Calculated properties

compound	symmetry	method	mean distance between the palladium site and the 6 closest atoms [Å]
NiPdGe2	P21/m	r2SCAN	2.581